Simulation summary

Formula  Functional  Result
SiGe (Ge fraction 0.59375)–Si heterointerface, strained to Si (001)  HSE06 with spin–orbit coupling  CBO (second layer − the first layer) -0.210 eV; VBO (first layer − the second layer) 0.619 eV; computed band gap of the first layer 0.713 eV; computed band gap of the second layer 1.12 eV
InGaSb (In fraction 0.1875)–Al0.75Ga0.25As0.25Sb0.75 heterointerface, strained to InAs (001)  HSE06 with spin–orbit coupling  CBO (second layer − the first layer) 0.415 eV; VBO (first layer − the second layer) 0.504 eV; computed band gap of the first layer 0.439 eV; computed band gap of the second layer 1.36 eV
β-Al0.25Ga1.75O3/β-Ga2O3 on β-Al0.25Ga1.75O3(001)  a dielectric-dependent hybrid with spin–orbit coupling  CBO (second layer − the first layer) -0.181 eV; computed band gap of the first layer 5.30 eV; computed band gap of the second layer 5.10 eV
Al0.8125Ga0.1875As0.0625Sb0.9375–GaSb heterointerface, strained to GaSb (001)  HSE06 with spin–orbit coupling  CBO (second layer − the first layer) -0.439 eV; VBO (first layer − the second layer) -0.404 eV; computed band gap of the first layer 1.43 eV; computed band gap of the second layer 0.589 eV
In0.125Ga0.875As0.3125Sb0.6875–Al0.75Ga0.25As0.25Sb0.75 heterointerface, strained to GaSb (001)  HSE06 with spin–orbit coupling  CBO (second layer − the first layer) 0.677 eV; VBO (first layer − the second layer) 0.335 eV; computed band gap of the first layer 0.302 eV; computed band gap of the second layer 1.31 eV
In0.9375Al0.0625As0.875Sb0.125–In0.5Al0.5As0.4375Sb0.5625 heterointerface, strained to GaSb (001)  HSE06 with spin–orbit coupling  CBO (second layer − the first layer) 0.831 eV; VBO (first layer − the second layer) -0.0778 eV; computed band gap of the first layer 0.250 eV; computed band gap of the second layer 1.00 eV
Hg0.6875Cd0.3125S0.3125Te0.6875–MgTe heterointerface, strained to Zn0.25Mg0.75Te (110)  HSE06 with spin–orbit coupling  CBO (second layer − the first layer) 2.19 eV; VBO (first layer − the second layer) 0.746 eV; computed band gap of the first layer 0.0887 eV; computed band gap of the second layer 3.02 eV
In0.25Ga0.75As0.25P0.75–GaAs heterointerface, strained to GaAs (001)  HSE06 with spin–orbit coupling  CBO (second layer − the first layer) -0.183 eV; VBO (first layer − the second layer) -0.269 eV; computed band gap of the first layer 1.76 eV; computed band gap of the second layer 1.30 eV
CdSe–Cd0.625Mg0.375Se0.875Te0.125 heterointerface, strained to Zn0.125Cd0.875Se (001)  HSE06 with spin–orbit coupling  CBO (second layer − the first layer) 0.465 eV; VBO (first layer − the second layer) -0.0158 eV; computed band gap of the first layer 1.37 eV; computed band gap of the second layer 1.82 eV
GaAs/In0.4375Ga0.5625As on AlAs(001)  HSE06 with spin–orbit coupling  CBO (second layer − the first layer) -0.347 eV; VBO (first layer − the second layer) -0.144 eV; computed band gap of the first layer 1.27 eV; computed band gap of the second layer 0.781 eV
ZnCdSe (Zn fraction 0.6875)–Zn0.875Mg0.125S0.3125Se0.6875 heterointerface, strained to Zn0.875Cd0.125Se (001)  HSE06 with spin–orbit coupling  CBO (second layer − the first layer) 0.367 eV; VBO (first layer − the second layer) 0.255 eV; computed band gap of the first layer 1.90 eV; computed band gap of the second layer 2.52 eV
Si0.34375Ge0.65625/Si0.625Ge0.34375Sn0.03125 on Si0.5Ge0.5(001)  HSE06 with spin–orbit coupling  CBO (second layer − the first layer) -0.175 eV; VBO (first layer − the second layer) 0.210 eV; computed band gap of the first layer 0.911 eV; computed band gap of the second layer 0.945 eV
SiGe (Ge fraction 0.5)–SiSn (Sn fraction 0.0625) heterointerface, strained to Si0.5Ge0.5 (001)  HSE06 with spin–orbit coupling  CBO (second layer − the first layer) -0.302 eV; VBO (first layer − the second layer) 0.193 eV; computed band gap of the first layer 0.968 eV; computed band gap of the second layer 0.859 eV
CdMgSe (Cd fraction 0.5625)–MgTe heterointerface, strained to CdSe0.6875Te0.3125 (001)  HSE06 with spin–orbit coupling  CBO (second layer − the first layer) 1.36 eV; VBO (first layer − the second layer) -0.392 eV; computed band gap of the first layer 2.05 eV; computed band gap of the second layer 3.01 eV
InP–InAlAs (In fraction 0.6875) heterointerface, strained to InP (001)  HSE06 with spin–orbit coupling  CBO (second layer − the first layer) -0.0389 eV; VBO (first layer − the second layer) -0.342 eV; computed band gap of the first layer 1.38 eV; computed band gap of the second layer 1.00 eV
In0.25Al0.625Ga0.125As0.625P0.375–InGaAs (In fraction 0.3125) heterointerface, strained to In0.5625Al0.4375P (001)  HSE06 with spin–orbit coupling  CBO (second layer − the first layer) -0.543 eV; VBO (first layer − the second layer) -0.564 eV; computed band gap of the first layer 1.96 eV; computed band gap of the second layer 0.849 eV